Q: What does MACE-MPA-0 (machine-learned potential) give for tetragonal intermetallic Ni2AuSn (P4/mmm, #123) (remark: without LO-TO splitting)?
A: The highest-frequency Γ mode without LO–TO splitting is 186 1/cm.

Task: estimate the PET-OMAD-S (machine-learned potential) result for monoclinic tungsten molybdenum oxide W3MoO12 (Cm, #8) (remark: without LO-TO splitting).
Answer: highest-frequency Γ mode without LO–TO splitting 1020 1/cm

Task: estimate the HSE06+D3(BJ) result for triclinic C6H16Cu2N2O12 (P-1, #2) (pressure: 1.5 GPa) (remark: without LO-TO splitting).
Answer: highest-frequency Γ mode without LO–TO splitting 3596 1/cm

Task: estimate the r²SCAN result for tetragonal MoSiC2 (P-4m2, #115) (pressure: 2.5 GPa) (remark: without LO-TO splitting).
Answer: highest-frequency Γ mode without LO–TO splitting 715 1/cm

Q: What does SevenNet-l3i5 (machine-learned potential) give for rhombohedral silver yttrium indium iodide AgYIn2I6 (R3, #146) (remark: without LO-TO splitting)?
A: The highest-frequency Γ mode without LO–TO splitting is 142 1/cm.

Task: estimate the SevenNet-0+D3(BJ) (machine-learned potential) result for orthorhombic Ga4InAs2Sb3 (Imm2, #44) (remark: without LO-TO splitting).
Answer: highest-frequency Γ mode without LO–TO splitting 209 1/cm

Q: What does SevenNet-0 (machine-learned potential) give for rhombohedral strontium ruthenium nickel oxide SrRuNi3O8 (R-3m, #166) (remark: without LO-TO splitting)?
A: The highest-frequency Γ mode without LO–TO splitting is 547 1/cm.

Q: What does MACE-MPA-0 (machine-learned potential) give for LaNb2Si2C (P4/mmm) (remark: without LO-TO splitting)?
A: The highest-frequency Γ mode without LO–TO splitting is 459 1/cm.

Task: estimate the r²SCAN result for C3H9Br2IS (C2/c) (at 2 GPa) (remark: without LO-TO splitting).
Answer: highest-frequency Γ mode without LO–TO splitting 3217 1/cm

Task: estimate the SevenNet-l3i5 (machine-learned potential) result for Ca4Nb2O9 (P63/m) (remark: without LO-TO splitting).
Answer: highest-frequency Γ mode without LO–TO splitting 779 1/cm

Q: What does CHGNet 0.3.0+D3(BJ) (machine-learned potential) give for triclinic C20H14F4O4 (P-1, #2) (pressure: 2 GPa) (remark: without LO-TO splitting)?
A: The highest-frequency Γ mode without LO–TO splitting is 3452 1/cm.

Q: What does PBEsol give for NbMoC2 (P-6m2) (remark: without LO-TO splitting)?
A: The highest-frequency Γ mode without LO–TO splitting is 714 1/cm.

Task: estimate the MACE-MPA-0 (machine-learned potential) result for α-Ti3Au (remark: without LO-TO splitting).
Answer: highest-frequency Γ mode without LO–TO splitting 161 1/cm

Q: What does LDA give for RbAgSiCl6 (P312) (remark: without LO-TO splitting)?
A: The highest-frequency Γ mode without LO–TO splitting is 422 1/cm.

Q: What does LDA give for trigonal Ge2PbS3 (P-3m1, #164) (remark: without LO-TO splitting)?
A: The highest-frequency Γ mode without LO–TO splitting is 258 1/cm.

Q: What does PET-MAD-S 1.6 (machine-learned potential) give for orthorhombic intermetallic Nb2Pt3 (Immm, #71) (remark: without LO-TO splitting)?
A: The highest-frequency Γ mode without LO–TO splitting is 207 1/cm.